DFT results

RPBE//rev-vdW-DF2 gives CHCHC(C)O(a) → CCHC(C)O(a) + H(a) on the Mo(321) facet an activation energy from the adsorbed reactant of 0.43 eV. r2SCAN+rVV10 gives NdScO3 (perovskite) (stress-free Pnma structure) (remark: not checked against measurements) an effective CN of Sc atoms of 6, a maximum Sc displacement from the ideal position of 0.00 Å and a maximum O displacement from the ideal position of 0.64 Å. r2SCAN+rVV10 with PBEsol's Born charges and ε∞ gives a rutile TiO2/SiO2 (101) superlattice (1 and 3 cation planes in turn, stress-free, space group P21, the ideal rutile cell's axes, single domain at 0 K and fixed strain) (remark: this method missed its lab check; functionals disagree on how polar it is; the cell is polar, so this may be a frozen ferroelectric's response; undoped rutile TiO2 comes out much too soft) a dielectric constant κ normal to the layers, averaged over the field range ±1 MV/cm of 19.0, an out-of-plane ΔP at E = 1 MV/cm of 1.59 μC/cm2 and an energy stored per unit volume at 1 MV/cm along the layer normal of 0.80 J/cm³. r2SCAN+rVV10 gives the reaction Si-CH3 + HF → Si-F + CH4 of one molecule with one Si-CH3 bond in organosilicate glass (SiCOH) with two methyl groups to three Si (modelled as Si27C18O45H54) (at one 1.83 Å bond picked for a low transition state, with the attacked Si bonded to 3 O and 1 C, and the leaving C to 3 H and 1 Si at angles of 110°, 111° and 113° to the bond, with the molecule beside it, before it reacts) (remark: the glass is a bond-switching model) an interatomic distance from the attacked Si center to the leaving-group C of 1.83 Å, a d(Si–F) between the attacked atom and the F from the molecule of 3.55 Å, a distance d(F–H) between the molecule's F and the H being transferred of 0.96 Å and a C(leaving)–H(transferred) distance of 3.27 Å. PBE0-D3(BJ)/SMD//B3LYP-D4 with 12 explicit outer waters gives the aqueous equilibrium [Ni(OH)2(H2O)4] ⇌ [Ni(OH)3(H2O)3]⁻ + H⁺ (remark: the same calculation in ωB97M-V/SMD missed its lab check; the method's mean absolute error on like measurements is 2.2 log units) an ionisation constant pKa at 25 °C of 9.9. ωB97M-V//ωB97X-D3(BJ) gives gaseous Fe(CO)3(OH2) (name: aquatricarbonyliron) (remark: not checked against measurements; a ground state's spin is unsure) an adiabatic ionisation energy of 6.08 eV. r2SCAN+rVV10 in VASP predicts that SiHMe3 adsorbed on hydroxylated monoclinic HfO2(-111), with 2.3 terminal OH, 2.3 bridging OH and 2.3 H2O per nm² (not dissociated, surface concentration 0.76E14 cm-2) (remark: not checked against measurements) has an adsorbate binding energy Eb (more negative = stronger binding) of -0.70 eV. ωB97M-V//ωB97X-D3(BJ) gives RuI⁻ formation by electron attachment to gas-phase RuOI with loss of a neutral oxygen atom (remark: not checked against measurements; a ground state's spin is unsure) a reaction threshold energy from thermochemistry at 0 K of 2.94 eV.